Calculated properties

Task: estimate the r2SCAN+rVV10 result for Pt substituting for Au in NiAu2 (I4/mmm) (1 in 18) (remark: doubtful: it includes the strain energy of another functional's geometry).
Answer: substitutional energy -0.2 eV

Task: estimate the r²SCAN result for a Sn-on-Bi substitution (Sn_Bi) in A15 Nb3Bi (1 in 8).
Answer: substitutional energy -0.8 eV